Computed values

With r²SCAN+rVV10 with HSE06 band edges, we obtain for tetragonal GeO2(100) on an AlTaO4(001) substrate a valence band lineup (film measured from the substrate) of 0.496 eV and a conduction band lineup (film measured from the substrate) of -0.737 eV.
Calculations on NaI(100) on a BaS(100) substrate with r²SCAN+rVV10 with HSE06 band edges yield a valence band lineup (film measured from the substrate) of 0.111 eV and a conduction band lineup (film measured from the substrate) of 1.51 eV.
Calculations on Pna21 MgSiN2(010) on Pna21 ZnSiN2(010) with r²SCAN+rVV10 with HSE06 band edges yield a valence band lineup (film measured from the substrate) of -0.223 eV and a conduction band lineup (film measured from the substrate) of 0.486 eV.
With r²SCAN+rVV10 with HSE06 band edges, we obtain for Fd-3m Si(110) on Pnma Ca2GeO4(010) a valence band lineup (film measured from the substrate) of 3.46 eV and a conduction band lineup (film measured from the substrate) of -0.873 eV.
With r²SCAN+rVV10 with HSE06 band edges, we obtain for Sc2O3(100) on a MgTe2(100) substrate a valence band lineup (film measured from the substrate) of -2.32 eV and a conduction band lineup (film measured from the substrate) of 1.63 eV.
With r²SCAN+rVV10 with HSE06 band edges, we obtain for NaF(100) on a Ca3BiN(100) substrate a valence band lineup (film measured from the substrate) of -7.15 eV and a conduction band lineup (film measured from the substrate) of 0.976 eV.
With r²SCAN+rVV10 with HSE06 band edges, we obtain for SrO(100) on a Ba3GeO(010) substrate, fit 2 a valence band lineup (film measured from the substrate) of -3.40 eV and a conduction band lineup (film measured from the substrate) of 0.790 eV.
With r²SCAN+rVV10 with HSE06 band edges, we obtain for Fm-3m Rb2O(110) on Pm-3m Ca3BiN(110) a valence band lineup (film measured from the substrate) of -2.74 eV and a conduction band lineup (film measured from the substrate) of -0.701 eV.
Calculations on Fm-3m NaF(100) on P-421m AgYTe2(100), fit 2 with r²SCAN+rVV10 with HSE06 band edges yield a valence band lineup (film measured from the substrate) of -2.86 eV and a conduction band lineup (film measured from the substrate) of 4.54 eV.
Calculations on AlN(11-20) on a zinc-blende BN(100) substrate, fit 2 with r²SCAN+rVV10 with HSE06 band edges yield a valence band lineup (film measured from the substrate) of -0.688 eV and a conduction band lineup (film measured from the substrate) of -0.836 eV.
Calculations on Ba2OTe(001) on an AlGaN2(010) [wurtzite (10-10)] substrate with r²SCAN+rVV10 with HSE06 band edges yield a valence band lineup (film measured from the substrate) of 0.536 eV and a conduction band lineup (film measured from the substrate) of -1.44 eV.
With r²SCAN+rVV10 with HSE06 band edges, we obtain for TiO2(112) (I41/amd) on a CdCN2(11-20) substrate, fit 3 a valence band lineup (film measured from the substrate) of -1.65 eV and a conduction band lineup (film measured from the substrate) of -1.65 eV.
With r²SCAN+rVV10 with HSE06 band edges, we obtain for Ba2PCl(0001) on a rhombohedral MoS2(0001) substrate a valence band lineup (film measured from the substrate) of 0.701 eV and a conduction band lineup (film measured from the substrate) of 1.11 eV.
With r²SCAN+rVV10 with HSE06 band edges, we obtain for Fm-3m CaF2(110) on R-3 ZnSnF6(01-12) a valence band lineup (film measured from the substrate) of 3.33 eV and a conduction band lineup (film measured from the substrate) of 6.50 eV.
Calculations on InGaSb2(100) [zincblende (110)] on a SiC2N4(100) substrate with r²SCAN+rVV10 with HSE06 band edges yield a valence band lineup (film measured from the substrate) of 2.16 eV and a conduction band lineup (film measured from the substrate) of -3.29 eV.
With r²SCAN+rVV10 with HSE06 band edges, we obtain for CuScS2(11-20) on a BaAu2P4(011) substrate a valence band lineup (film measured from the substrate) of -0.483 eV and a conduction band lineup (film measured from the substrate) of 0.599 eV.
Calculations on MoO3(100) on a BaAl2Te4(100) substrate with r²SCAN+rVV10 with HSE06 band edges yield a valence band lineup (film measured from the substrate) of -3.25 eV and a conduction band lineup (film measured from the substrate) of -2.06 eV.
Calculations on AgCl(110) on an IrP3(110) substrate, fit 2 with r²SCAN+rVV10 with HSE06 band edges yield a valence band lineup (film measured from the substrate) of -1.74 eV and a conduction band lineup (film measured from the substrate) of -0.0755 eV.
With r²SCAN+rVV10 with HSE06 band edges, we obtain for CsO(011) on a CsPbF3(100) substrate a valence band lineup (film measured from the substrate) of 1.20 eV and a conduction band lineup (film measured from the substrate) of 1.67 eV.
With r²SCAN+rVV10 with HSE06 band edges, we obtain for Cu2O(110) on a MgO(100) substrate a valence band lineup (film measured from the substrate) of 1.78 eV and a conduction band lineup (film measured from the substrate) of -2.96 eV.
Calculations on BeO(11-20) on a LiF(100) substrate with r²SCAN+rVV10 with HSE06 band edges yield a valence band lineup (film measured from the substrate) of 1.78 eV and a conduction band lineup (film measured from the substrate) of -0.472 eV.
Calculations on Na2O(111) on a Th3N4(0001) substrate with r²SCAN+rVV10 with HSE06 band edges yield a valence band lineup (film measured from the substrate) of -1.78 eV and a conduction band lineup (film measured from the substrate) of -0.421 eV.
With r²SCAN+rVV10 with HSE06 band edges, we obtain for P-3m1 La2O3(0001) on P-3m1 CaZn2P2(0001) a valence band lineup (film measured from the substrate) of -3.07 eV and a conduction band lineup (film measured from the substrate) of 0.712 eV.
With r²SCAN+rVV10 with HSE06 band edges, we obtain for CaF2(111) on an AlGa3N4(010) [wurtzite (11-20)] substrate a valence band lineup (film measured from the substrate) of -4.14 eV and a conduction band lineup (film measured from the substrate) of 1.62 eV.
With r²SCAN+rVV10 with HSE06 band edges, we obtain for BaO(100) on a MgO(100) substrate a valence band lineup (film measured from the substrate) of 1.06 eV and a conduction band lineup (film measured from the substrate) of -2.41 eV.
Calculations on AlN(10-10) on a FeAs2(010) substrate with r²SCAN+rVV10 with HSE06 band edges yield a valence band lineup (film measured from the substrate) of -1.67 eV and a conduction band lineup (film measured from the substrate) of 2.65 eV.
With r²SCAN+rVV10 with HSE06 band edges, we obtain for GaGeTe(0001) on a trigonal La2O3(0001) substrate, fit 3 a valence band lineup (film measured from the substrate) of 1.84 eV and a conduction band lineup (film measured from the substrate) of -2.63 eV.
With r²SCAN+rVV10 with HSE06 band edges, we obtain for SrSe(100) on a Rb2PtS2(011) substrate a valence band lineup (film measured from the substrate) of -0.832 eV and a conduction band lineup (film measured from the substrate) of -0.302 eV.
With r²SCAN+rVV10 with HSE06 band edges, we obtain for LiCl(100) on a KInTe2(110) substrate a valence band lineup (film measured from the substrate) of -3.86 eV and a conduction band lineup (film measured from the substrate) of 2.43 eV.
With r²SCAN+rVV10 with HSE06 band edges, we obtain for CdF2(111) on a trigonal La2O3(0001) substrate a valence band lineup (film measured from the substrate) of -1.71 eV and a conduction band lineup (film measured from the substrate) of -1.76 eV.
With r²SCAN+rVV10 with HSE06 band edges, we obtain for Fm-3m NaI(100) on Fdd2 Ba3P4(010) a valence band lineup (film measured from the substrate) of -2.24 eV and a conduction band lineup (film measured from the substrate) of 1.16 eV.
Calculations on rhombohedral Ga2O3(01-12) on a RhF3(01-12) substrate with r²SCAN+rVV10 with HSE06 band edges yield a valence band lineup (film measured from the substrate) of -0.912 eV and a conduction band lineup (film measured from the substrate) of 0.519 eV.